First-principles data

compound  space group  case  method  remark  electromigration wind-force coefficient K, Z*_wind × ρ, with j parallel to the jump vector (negative = force in the direction of electron flow) [uOhm cm]
Cu  Fm-3m  hop of a single Ta impurity into an adjacent Cu vacancy, hop length 2.53 Å, hop vector (0, 0.5, 0.5) in units of the lattice vectors a, b, c  RPBE + a wind-force scattering model  the same calculation in r2SCAN missed its lab check; may depend on the cell's size  -618
W  Im-3m  hop of a single Fe impurity into an adjacent W vacancy, hop length 2.74 Å, hop vector (0.5, 0.5, 0.5) in units of the lattice vectors a, b, c  RPBE + a wind-force scattering model  the same calculation in r2SCAN missed its lab check; its sign is often wrong in transition metals  -77